Simulation summary

According to r2SCAN with spin–orbit coupling, p-type carriers in TiZnBaSe4 in P4/nbm has a highest power factor normalised by the relaxation time at 900 K of 25 ×10¹⁰ W/(m K² s).
At the HSE06 with spin–orbit coupling level, electrons in La3Si3Cl2 in C2/m shows a highest power factor normalised by the relaxation time at 600 K of 0.96 ×10¹⁰ W/(m K² s) and a highest power factor normalised by the relaxation time at 900 K of 3.2 ×10¹⁰ W/(m K² s).
According to r2SCAN with spin–orbit coupling, p-type carriers in yttrium hexacyanocobaltate (YCo(CN)6) in P63/mmc (remark: The holes are so heavy that they may hop rather than move in bands, which the calculation assumes) has a highest power factor normalised by the relaxation time at 300 K of 8.4 ×10¹⁰ W/(m K² s), a highest power factor normalised by the relaxation time at 600 K of 10 ×10¹⁰ W/(m K² s) and a highest power factor normalised by the relaxation time at 900 K of 11 ×10¹⁰ W/(m K² s).
At the HSE06 with spin–orbit coupling level, p-type carriers in MoWSeS3 in P3m1 shows a (S²σ/τ)_max at T = 600 K subject to abs(S) ≥ 100 μV/K of 11 ×10¹⁰ W/(m K² s).
According to HSE06 with spin–orbit coupling, holes in Na2(NH3)2B12H12 in P-3m1 (remark: The holes are so heavy that they may hop rather than move in bands, which the calculation assumes) has a highest power factor normalised by the relaxation time at 300 K of 14 ×10¹⁰ W/(m K² s), a highest power factor normalised by the relaxation time at 600 K of 14 ×10¹⁰ W/(m K² s) and a highest power factor normalised by the relaxation time at 900 K of 14 ×10¹⁰ W/(m K² s).
According to r2SCAN with spin–orbit coupling, mobile electrons in 14H-silicon carbide has a highest power factor normalised by the relaxation time at 300 K of 6.7 ×10¹⁰ W/(m K² s) and a highest power factor normalised by the relaxation time at 600 K of 21 ×10¹⁰ W/(m K² s).
At the r2SCAN with spin–orbit coupling level, mobile electrons in tritin tetroxide (Sn3O4) in P42/mbc shows a highest power factor normalised by the relaxation time at 300 K of 6.8 ×10¹⁰ W/(m K² s).
At the HSE06 with spin–orbit coupling level, holes in Cu3AsO4 in I-42m shows a highest power factor normalised by the relaxation time at 300 K of 20 ×10¹⁰ W/(m K² s), a highest power factor normalised by the relaxation time at 600 K of 25 ×10¹⁰ W/(m K² s) and a highest power factor normalised by the relaxation time at 900 K of 22 ×10¹⁰ W/(m K² s).
According to r2SCAN with spin–orbit coupling, p-type carriers in GaYBa2S5 in P-1 has a highest power factor normalised by the relaxation time at 600 K of 12 ×10¹⁰ W/(m K² s) and a highest power factor normalised by the relaxation time at 900 K of 17 ×10¹⁰ W/(m K² s).
At the r2SCAN with spin–orbit coupling level, p-type carriers in CuZr2Ge4 in Cmcm (remark: The undoped crystal's own electrons and holes change the coefficient by 10 μV/K or more up to 10²¹ per cm³ at 300 K, up to 10²¹ at 600 K and up to 10²¹ at 900 K, and the second set's often at heavier doping and lower temperature too. Those values hang on the overlap, and on giving electrons and holes the same relaxation time) shows a highest power factor normalised by the relaxation time at 300 K of 0.93 ×10¹⁰ W/(m K² s), a highest power factor normalised by the relaxation time at 600 K of 2.0 ×10¹⁰ W/(m K² s) and a highest power factor normalised by the relaxation time at 900 K of 3.2 ×10¹⁰ W/(m K² s).
At the HSE06 with spin–orbit coupling level, holes in Al2Se5 in C2/m shows a highest power factor normalised by the relaxation time at 300 K of 20 ×10¹⁰ W/(m K² s), a highest power factor normalised by the relaxation time at 600 K of 39 ×10¹⁰ W/(m K² s) and a highest power factor normalised by the relaxation time at 900 K of 49 ×10¹⁰ W/(m K² s).
According to HSE06 with spin–orbit coupling, p-type carriers in octalithium plumbate (Li8PbO6) in R-3 has a highest power factor normalised by the relaxation time at 300 K of 35 ×10¹⁰ W/(m K² s), a highest power factor normalised by the relaxation time at 600 K of 41 ×10¹⁰ W/(m K² s) and a highest power factor normalised by the relaxation time at 900 K of 39 ×10¹⁰ W/(m K² s).